First-principles data

crystal, space group, method, remark, energy of mixing from Al4As3Sb and Al4P3Sb in the Cm structure [meV/atom]
Al4As2PSb, Cm, LAK, doubtful: it includes the strain energy of another functional's geometry, 7.480